Relaxed structures from a DFT study of Fe on Si's site at the C core of the 90° Shockley partial in SiC (F-43m)

They can include metastable forms and reference structures, such as a clean host or a free molecule. Learned potentials proposed many of the starting structures, and made any amorphous part.

The defect in the dipole's cell (C288FeSi287, charge -2, net moment 4 μB), relaxed in r2SCAN:
576
Lattice="15.0888 -15.1411 0.0158 16.9147 15.1411 -0.0209 0 0 12.3218" pbc="T T T"
Si 17.46 -12.285 0.011
C 8.443 -7.884 0.013
Si 15.607 -7.253 0.005
C 15.645 -5.365 0.005
C 20.928 -5.382 0.006
Si 22.7 -4.785 0.023
Si 6.602 -4.696 0.009
Si 17.431 -4.732 0.003
C 22.755 -2.903 0.025
C 27.85 -2.924 0.011
C 6.526 -2.802 0.005
C 17.537 -2.846 0
Si 2.876 -2.196 0.011
Si 14.032 -2.2 0.002
C 2.617 -0.308 0.032
C 14.292 -0.317 0.003
Si 0.812 0.321 0.004
Si 6.052 0.361 0.016
C 16.27 2.211 0.001
C 27.303 2.154 0.018
Si 23.558 2.741 0.046
Si 18.073 2.839 -0.005
Si 29.056 2.828 -0.001
Si 12.826 2.894 0
C 18.155 4.733 -0.001
C 23.553 4.677 0.018
C 12.868 4.761 0.005
Si 19.956 5.349 -0.004
Si 25.35 5.323 -0.005
Si 14.633 5.373 0.002
C 9.341 7.239 -0.003
C 14.638 7.252 0.006
C 19.968 7.254 0
Si 11.107 7.848 0.02
Si 16.404 7.884 -0.002
Si 21.758 7.891 0.004
C 11.084 9.709 0.049
C 16.365 9.773 -0.004
C 21.73 9.796 -0.003
Si 12.83 10.35 0.007
Si 18.13 10.407 -0.008
C 18.032 12.297 -0.015
Si 14.473 12.904 -0.015
Si 10.915 0.494 0.138
Si 24.527 -2.33 0.179
C 25.066 -0.52 0.625
Si 8.817 0.501 1.165
C 26.599 -0.503 1.325
C 9.409 -2.735 1.448
C 14.742 -10.407 1.548
C 20.032 -10.367 1.53
Si 11.13 -9.808 1.548
Si 16.507 -9.77 1.547
C 11.13 -7.889 1.545
C 16.492 -7.885 1.545
C 21.777 -7.884 1.538
Si 12.928 -7.255 1.547
Si 18.261 -7.249 1.543
C 12.966 -5.355 1.546
C 18.292 -5.369 1.543
C 7.55 -5.298 1.545
Si 20.066 -4.751 1.546
Si 9.367 -4.665 1.507
Si 14.771 -4.73 1.545
C 20.15 -2.869 1.539
C 14.878 -2.839 1.547
Si 11.339 -2.154 1.525
Si 16.695 -2.204 1.539
C 22.173 -0.383 1.488
C 16.936 -0.319 1.525
Si 18.761 0.312 1.495
Si 30.177 0.31 1.514
C 3.263 2.229 1.533
C 13.645 2.218 1.542
C 18.959 2.2 1.527
C 8.449 2.316 1.465
Si 26.27 2.719 1.547
Si 15.425 2.847 1.54
Si 20.798 2.801 1.525
Si 4.984 2.904 1.516
Si 10.201 2.943 1.524
C 15.497 4.736 1.542
C 20.849 4.708 1.538
C 26.246 4.662 1.535
C 10.221 4.792 1.538
Si 6.698 5.402 1.507
Si 11.992 5.377 1.544
Si 17.279 5.365 1.538
C 17.292 7.259 1.54
C 22.668 7.251 1.545
Si 13.751 7.869 1.547
Si 19.075 7.888 1.537
C 19.042 9.787 1.535
Si 15.465 10.392 1.537
Si 20.822 10.431 1.534
C 15.374 12.277 1.526
Si 17.111 12.928 1.524
C 16.891 14.819 1.52
C 13.066 -12.937 1.552
Si 14.82 -12.296 1.552
Si 23.547 -7.295 1.55
Si 7.545 -7.236 1.554
C 23.543 -5.449 1.56
Si 25.294 -4.844 1.628
C 3.825 -2.811 1.555
Si 21.924 -2.269 1.554
Si 26.969 -2.336 1.56
Si 5.611 -2.145 1.567
C 5.337 -0.256 1.612
C 11.757 -0.301 1.59
Si 3.482 0.343 1.563
Si 13.502 0.325 1.56
Si 22.659 5.322 1.556
C 11.991 7.239 1.557
C 13.716 9.745 1.55
C 25.268 -3.006 1.722
C 24.383 2.102 1.666
Si 23.923 0.231 1.872
C 9.093 -0.279 2.892
Si 8.602 -2.108 3.02
C 29.282 -0.339 3.014
Si 21.342 0.27 3.018
Si 27.401 0.262 2.968
Si 7.58 2.946 3.014
C 7.581 4.8 3.042
C 15.722 -12.927 3.09
Si 17.468 -12.286 3.093
C 12.053 -10.425 3.087
C 17.398 -10.402 3.086
Si 13.834 -9.783 3.086
Si 19.151 -9.759 3.08
C 8.443 -7.886 3.093
C 13.824 -7.889 3.085
C 19.133 -7.888 3.082
Si 15.607 -7.256 3.084
Si 20.896 -7.273 3.08
Si 10.236 -7.234 3.082
C 15.645 -5.368 3.083
C 20.904 -5.417 3.085
C 10.257 -5.305 3.069
Si 22.67 -4.845 3.093
Si 12.08 -4.707 3.085
Si 17.431 -4.733 3.082
Si 6.654 -4.64 3.091
C 22.676 -3.021 3.091
C 27.852 -2.909 3.108
C 12.164 -2.808 3.095
C 17.535 -2.849 3.08
C 6.646 -2.669 3.09
Si 2.868 -2.197 3.088
Si 14.026 -2.193 3.09
Si 19.325 -2.221 3.077
C 2.625 -0.306 3.087
C 14.298 -0.312 3.111
C 19.546 -0.335 3.055
Si 0.825 0.323 3.071
Si 10.867 0.345 3.09
Si 16.105 0.321 3.085
C 11.014 2.236 3.059
C 16.284 2.21 3.077
C 21.657 2.157 3.094
C 27.248 2.16 3.065
C 5.824 2.351 3.068
Si 18.089 2.839 3.071
Si 29.034 2.816 3.061
Si 12.79 2.851 3.075
C 12.848 4.733 3.083
C 18.161 4.735 3.076
C 23.547 4.681 3.123
Si 25.352 5.323 3.082
Si 9.345 5.397 3.073
Si 14.622 5.36 3.081
Si 19.961 5.354 3.078
C 9.34 7.249 3.083
C 14.631 7.242 3.085
C 19.978 7.264 3.077
Si 11.11 7.843 3.103
Si 16.399 7.88 3.08
Si 21.774 7.901 3.08
C 11.094 9.693 3.133
C 16.362 9.769 3.077
C 21.763 9.83 3.073
Si 12.829 10.354 3.097
Si 18.126 10.404 3.073
C 18.027 12.295 3.064
Si 14.466 12.914 3.058
Si 6.016 0.5 3.215
Si 23.535 2.755 3.186
Si 24.357 -2.349 3.272
C 23.846 -0.518 3.737
Si 8.108 0.508 4.249
C 22.304 -0.503 4.406
C 8.438 2.319 4.549
C 13.045 -12.94 4.622
Si 14.811 -12.301 4.627
C 14.737 -10.411 4.628
C 20.031 -10.364 4.63
Si 11.148 -9.784 4.629
Si 16.504 -9.774 4.626
C 11.141 -7.875 4.622
C 16.489 -7.888 4.625
C 21.779 -7.881 4.621
Si 18.258 -7.253 4.622
Si 23.548 -7.284 4.638
Si 7.544 -7.235 4.635
Si 12.934 -7.25 4.623
C 12.971 -5.354 4.621
C 18.287 -5.376 4.624
C 23.545 -5.431 4.646
C 7.55 -5.301 4.63
Si 20.06 -4.764 4.623
Si 9.365 -4.666 4.621
Si 14.774 -4.73 4.624
C 20.135 -2.893 4.621
C 3.807 -2.829 4.621
C 14.885 -2.844 4.623
C 9.402 -2.736 4.618
Si 21.906 -2.326 4.614
Si 26.959 -2.273 4.636
Si 16.698 -2.204 4.62
Si 5.577 -2.146 4.627
C 26.734 -0.384 4.552
C 16.939 -0.32 4.62
Si 3.42 0.335 4.646
Si 13.438 0.337 4.644
Si 18.743 0.316 4.603
Si 30.153 0.308 4.572
C 3.257 2.229 4.622
C 13.633 2.219 4.618
C 18.947 2.205 4.614
Si 15.421 2.844 4.614
Si 20.778 2.818 4.622
Si 26.339 2.804 4.638
Si 4.981 2.91 4.62
Si 10.196 2.898 4.598
C 15.494 4.733 4.619
C 20.841 4.721 4.623
C 26.281 4.71 4.619
C 10.217 4.765 4.609
Si 22.65 5.339 4.646
Si 6.7 5.4 4.593
Si 11.987 5.366 4.626
Si 17.278 5.362 4.617
C 11.989 7.232 4.639
C 17.291 7.255 4.618
C 22.664 7.262 4.625
Si 13.751 7.863 4.628
Si 19.073 7.884 4.617
C 13.719 9.738 4.63
C 19.038 9.781 4.611
Si 15.464 10.393 4.617
Si 20.816 10.423 4.61
C 15.372 12.284 4.604
Si 17.111 12.93 4.602
C 16.891 14.823 4.585
Si 25.302 -4.828 4.686
C 25.279 -2.979 4.745
Si 11.296 -2.156 4.651
C 5.164 -0.282 4.681
C 11.574 -0.271 4.693
C 24.557 2.144 4.732
Si 24.984 0.263 4.962
C 7.826 -0.283 5.96
C 10.272 -5.329 6.149
Si 8.323 -2.138 6.093
C 19.633 -0.339 6.103
C 29.362 -0.342 6.128
Si 16.091 0.322 6.15
Si 21.514 0.264 6.056
Si 27.565 0.266 6.086
C 21.688 2.159 6.138
C 5.875 2.256 6.144
Si 18.069 2.84 6.149
Si 7.59 2.933 6.102
C 7.58 4.788 6.128
Si 9.347 5.385 6.148
C 18.032 12.298 6.146
Si 14.471 12.906 6.145
C 15.712 -12.928 6.17
Si 17.459 -12.285 6.172
C 12.058 -10.415 6.17
C 17.396 -10.398 6.168
Si 13.836 -9.779 6.169
Si 19.148 -9.742 6.162
C 8.444 -7.88 6.175
C 13.824 -7.884 6.166
C 19.138 -7.87 6.163
Si 15.607 -7.253 6.166
Si 20.906 -7.253 6.162
Si 10.24 -7.243 6.164
C 15.645 -5.365 6.165
C 20.927 -5.382 6.167
Si 22.7 -4.784 6.184
Si 6.602 -4.694 6.17
Si 12.091 -4.716 6.161
Si 17.431 -4.732 6.164
C 22.753 -2.902 6.187
C 27.847 -2.92 6.171
C 6.526 -2.801 6.165
C 12.194 -2.826 6.16
C 17.537 -2.846 6.162
Si 2.876 -2.196 6.171
Si 14.032 -2.2 6.162
Si 19.336 -2.218 6.154
C 2.617 -0.308 6.193
C 14.291 -0.317 6.162
Si 0.811 0.321 6.165
Si 6.052 0.361 6.176
C 16.268 2.211 6.153
C 27.279 2.159 6.163
C 11.071 2.342 6.153
Si 23.552 2.758 6.235
Si 29.045 2.829 6.153
Si 12.826 2.894 6.16
C 18.153 4.734 6.157
C 23.55 4.689 6.182
C 12.868 4.761 6.166
Si 25.351 5.329 6.166
Si 14.633 5.373 6.163
Si 19.954 5.352 6.165
C 9.341 7.239 6.158
C 14.638 7.252 6.167
C 19.968 7.256 6.159
Si 11.106 7.849 6.181
Si 16.404 7.884 6.16
Si 21.757 7.895 6.161
C 11.083 9.711 6.21
C 16.365 9.773 6.157
C 21.73 9.798 6.151
Si 12.829 10.353 6.168
Si 18.13 10.407 6.153
Si 24.522 -2.321 6.338
Si 10.915 0.494 6.298
C 25.053 -0.501 6.778
Si 8.817 0.502 7.326
C 26.591 -0.497 7.481
C 9.41 -2.732 7.608
C 8.45 2.317 7.626
C 13.056 -12.937 7.707
Si 14.814 -12.296 7.711
C 14.74 -10.407 7.709
C 20.032 -10.367 7.691
Si 11.127 -9.805 7.711
Si 16.506 -9.771 7.708
C 11.133 -7.886 7.706
C 16.492 -7.886 7.706
C 21.777 -7.883 7.698
Si 12.929 -7.254 7.708
Si 23.547 -7.294 7.711
Si 7.545 -7.228 7.718
Si 18.261 -7.249 7.704
C 12.966 -5.354 7.707
C 18.292 -5.37 7.704
C 23.543 -5.447 7.721
C 7.551 -5.292 7.705
Si 20.066 -4.751 7.707
Si 9.369 -4.661 7.669
Si 14.771 -4.73 7.705
C 20.15 -2.871 7.701
C 3.825 -2.811 7.715
C 14.877 -2.84 7.707
Si 21.925 -2.264 7.718
Si 26.964 -2.329 7.719
Si 11.339 -2.153 7.686
Si 16.692 -2.205 7.7
Si 5.612 -2.144 7.728
C 22.173 -0.381 7.657
C 11.758 -0.3 7.75
C 16.928 -0.321 7.685
Si 3.482 0.343 7.724
Si 13.503 0.325 7.72
Si 18.752 0.311 7.658
Si 30.173 0.311 7.674
C 3.263 2.229 7.694
C 13.646 2.217 7.701
C 18.932 2.198 7.674
Si 26.257 2.724 7.714
Si 15.425 2.846 7.699
Si 20.774 2.795 7.696
Si 4.984 2.904 7.677
Si 10.202 2.943 7.685
C 15.497 4.735 7.702
C 20.847 4.71 7.698
C 26.25 4.67 7.697
C 10.221 4.793 7.699
Si 22.66 5.341 7.729
Si 6.698 5.402 7.668
Si 11.993 5.377 7.705
Si 17.28 5.364 7.7
C 11.991 7.24 7.718
C 17.293 7.258 7.7
C 22.663 7.274 7.694
Si 13.751 7.869 7.708
Si 19.076 7.888 7.699
C 13.716 9.746 7.71
C 19.043 9.788 7.695
Si 15.465 10.392 7.697
Si 20.823 10.431 7.694
C 15.373 12.278 7.686
Si 17.11 12.929 7.684
C 16.889 14.82 7.68
Si 25.292 -4.838 7.789
C 5.337 -0.256 7.773
C 24.439 2.091 7.752
C 25.264 -2.998 7.881
Si 23.917 0.266 8.05
C 9.094 -0.277 9.053
Si 27.399 0.264 9.13
C 15.719 -12.927 9.249
C 12.053 -10.425 9.248
C 17.397 -10.403 9.247
Si 13.832 -9.784 9.247
Si 19.15 -9.759 9.241
C 13.824 -7.89 9.246
C 19.132 -7.888 9.243
Si 15.606 -7.257 9.245
Si 20.896 -7.272 9.241
Si 10.239 -7.225 9.243
C 15.644 -5.369 9.244
C 20.904 -5.417 9.246
C 10.262 -5.298 9.23
Si 12.082 -4.703 9.246
Si 17.428 -4.735 9.243
C 17.529 -2.855 9.241
Si 2.868 -2.198 9.249
Si 19.316 -2.227 9.238
Si 8.602 -2.106 9.181
C 19.525 -0.354 9.215
C 2.625 -0.307 9.247
C 29.282 -0.34 9.174
Si 0.824 0.322 9.231
Si 16.102 0.32 9.246
Si 21.31 0.269 9.177
C 21.526 2.113 9.238
C 11.015 2.236 9.22
C 16.279 2.209 9.238
C 27.25 2.159 9.227
C 5.824 2.351 9.228
Si 18.084 2.835 9.232
Si 29.03 2.816 9.222
Si 7.58 2.946 9.175
Si 12.792 2.85 9.237
C 12.849 4.732 9.244
C 18.16 4.733 9.237
C 7.581 4.8 9.203
Si 25.343 5.335 9.241
Si 9.345 5.397 9.234
Si 14.623 5.359 9.242
Si 19.964 5.352 9.239
C 9.34 7.25 9.244
C 14.632 7.242 9.246
C 19.979 7.265 9.238
Si 16.4 7.878 9.241
Si 21.776 7.905 9.242
C 16.362 9.768 9.237
C 21.763 9.834 9.234
Si 18.127 10.404 9.234
C 18.027 12.295 9.225
Si 14.466 12.915 9.218
Si 17.466 -12.286 9.253
C 8.455 -7.866 9.254
Si 22.67 -4.843 9.254
Si 6.654 -4.637 9.253
C 22.678 -3.02 9.252
C 27.851 -2.908 9.265
C 12.165 -2.806 9.256
C 6.646 -2.667 9.252
Si 14.025 -2.192 9.251
C 14.296 -0.312 9.272
Si 10.869 0.345 9.251
C 23.553 4.799 9.266
Si 11.11 7.844 9.263
C 11.093 9.695 9.292
Si 12.829 10.355 9.256
Si 24.357 -2.341 9.436
Si 6.016 0.5 9.376
Fe 23.508 2.749 9.393
C 23.848 -0.515 9.911
Si 8.109 0.508 10.41
C 22.301 -0.501 10.563
C 26.745 -0.393 10.718
Si 30.154 0.307 10.733
C 8.439 2.319 10.709
C 16.892 14.822 10.745
C 13.045 -12.941 10.784
Si 14.81 -12.302 10.788
C 14.737 -10.411 10.789
C 20.031 -10.364 10.791
Si 11.144 -9.786 10.788
Si 16.504 -9.774 10.787
C 11.142 -7.875 10.782
C 16.489 -7.889 10.786
C 21.779 -7.882 10.782
Si 12.933 -7.25 10.784
Si 18.258 -7.253 10.783
Si 23.548 -7.284 10.799
Si 7.544 -7.232 10.793
C 12.971 -5.354 10.782
C 18.286 -5.377 10.785
C 23.545 -5.431 10.807
C 7.551 -5.297 10.792
Si 20.06 -4.764 10.784
Si 25.302 -4.828 10.847
Si 9.366 -4.664 10.781
Si 14.773 -4.731 10.785
C 20.134 -2.895 10.782
C 3.808 -2.83 10.784
C 14.883 -2.845 10.785
C 9.403 -2.734 10.78
Si 21.905 -2.323 10.772
Si 26.964 -2.277 10.798
Si 11.297 -2.156 10.812
Si 16.695 -2.205 10.781
Si 5.577 -2.146 10.788
C 5.164 -0.282 10.842
C 16.933 -0.322 10.783
Si 3.42 0.335 10.807
Si 13.438 0.337 10.807
Si 18.735 0.314 10.763
C 3.256 2.229 10.782
C 13.635 2.219 10.781
C 18.927 2.202 10.786
Si 15.423 2.842 10.778
Si 20.768 2.809 10.764
Si 26.345 2.792 10.811
Si 4.98 2.909 10.78
Si 10.197 2.898 10.759
C 15.495 4.733 10.781
C 20.841 4.718 10.782
C 26.281 4.706 10.778
C 10.217 4.764 10.769
Si 22.656 5.34 10.788
Si 6.7 5.4 10.754
Si 11.987 5.366 10.787
Si 17.28 5.36 10.778
C 11.989 7.232 10.799
C 17.292 7.254 10.779
C 22.661 7.274 10.795
Si 13.751 7.863 10.788
Si 19.075 7.882 10.778
C 13.719 9.737 10.789
C 19.039 9.78 10.773
Si 15.464 10.393 10.777
Si 20.817 10.422 10.773
C 15.372 12.283 10.764
Si 17.111 12.93 10.763
C 25.282 -2.98 10.906
C 11.575 -0.271 10.855
C 24.644 2.085 11.004
Si 25.003 0.249 11.143
C 7.825 -0.283 12.121
Si 21.514 0.263 12.204
Si 27.575 0.262 12.25
C 15.713 -12.928 12.332
C 12.06 -10.416 12.331
C 17.397 -10.398 12.329
Si 13.836 -9.778 12.33
Si 19.149 -9.742 12.323
C 13.825 -7.884 12.327
C 19.138 -7.87 12.324
Si 20.906 -7.253 12.323
Si 10.239 -7.245 12.322
C 10.272 -5.33 12.31
Si 12.09 -4.717 12.322
C 12.194 -2.826 12.321
Si 19.335 -2.218 12.313
Si 8.323 -2.139 12.254
C 19.632 -0.34 12.262
C 29.369 -0.345 12.291
Si 16.091 0.322 12.313
C 21.688 2.155 12.292
C 5.875 2.256 12.305
C 11.071 2.342 12.314
Si 7.59 2.932 12.262
C 7.58 4.788 12.288
Si 9.346 5.385 12.308
